Simulation summary

compound & case & theory & remark & result \\
\hline
S vacancy near the interface of amorphous Al$_{2}$O$_{3}$ on one-layer MoS$_{2}$ & interface 1, 1.5 Å into the single-layer MoS$_{2}$, bonded to 3 Mo & HISS & one site in one model; a broken-symmetry spin state; the same calculation in HSE06 missed its lab check & (0/-1) charge transition level above the VBM of monolayer MoS$_{2}$ 1.14 eV; (-1/-2) charge transition level above the VBM of monolayer MoS$_{2}$ 1.97 eV \\
S-on-O substitution near the interface between an amorphous HfO$_{2}$ overlayer and a MoS$_{2}$ monolayer & 1.4 Å deep in the a-HfO$_{2}$ layer measured from interface 2, bonded to 3 Hf & HISS & one site in one model; one charge is only metastable; includes a wider rearrangement of the stack; not converged with the cell's size; an unsure charge correction; its depth differs with its charge; the same calculation in HSE06 missed its lab check & (+5/+4) charge transition level above the VBM of monolayer MoS$_{2}$ -0.04 eV \\